When LaRh2B2N (I4/mmm) is calculated with LDA, the calculated E$_{gap}$ is 0.00 eV.